Computed values

Ti2Si (space group #189) by PBEsol → heat of formation -0.74 eV per atom
YMn4Si2 (space group Cmmm) by r2SCAN-L (remark: doubtful: it includes the strain energy of another functional's geometry) → heat of formation -0.42 eV per atom
FeTaO4 (space group C2/m) by LAK (remark: doubtful: it includes the strain energy of another functional's geometry) → heat of formation -2.66 eV per atom
SrAl (space group R-3m) by r2SCAN → heat of formation -0.24 eV per atom
NbS2 (niobium disulfide) (space group #160) by MACE-MPA-0 (machine-learned potential) (remark: doubtful: it includes the strain energy of another functional's geometry) → heat of formation -0.98 eV per atom; vs measured: NbS2 (phase not stated): formation enthalpy -356 kJ/mol (298.15 K)
La2NTe (space group #129) by MACE-MPA-0 (machine-learned potential) → heat of formation -1.55 eV per atom
Hf2PSeS (space group #1) by rev-vdW-DF2 → heat of formation -1.45 eV per atom
SrGe2I3Br3 (space group #8) by PET-MAD-S 1.6 (machine-learned potential) (remark: doubtful: it includes the strain energy of another functional's geometry) → heat of formation -1.14 eV per atom
NbSn2S6 (space group #12), two-dimensional structure, 1 layer by r2SCAN+rVV10 → heat of formation -0.70 eV per atom
LuInTeSe (space group Cm) by HSE06 → heat of formation -1.23 eV per atom
Hf2SnSe5Te (space group #8), two-dimensional structure, 1 layer by MACE-MPA-0 (machine-learned potential) (remark: doubtful: it includes the strain energy of another functional's geometry) → heat of formation -0.94 eV per atom
In6NP4As (space group #146) by PET-OMAD-S (machine-learned potential) → heat of formation -0.12 eV per atom